Q: What does HSE06 on r2SCAN geometries give for an O atom (neighbours Ga at 2.07 Å (which has 5 O), In at 2.16 Å (6 O), In at 2.16 Å (6 O), In at 2.19 Å (4 O); 2.85 Å from the defect) at an O vacancy (charge +1; the missing O was bonded to 1 In and 2 Zn; nearest metals Zn at 1.7 Å, In at 1.9 Å, Zn at 2.3 Å, In at 3.3 Å and Zn at 3.3 Å) in a-InGaZnO₄ cooled at a rate of 270 × 10¹² K/s (remark: a learned potential made the glass; it may ionize in a larger cell; this form is never the stable one in HSE06)?
A: The s contribution to the local spin moment in the PAW sphere is 0.007 electrons and the p component of the local spin magnetization in the PAW sphere is 0.044 electrons.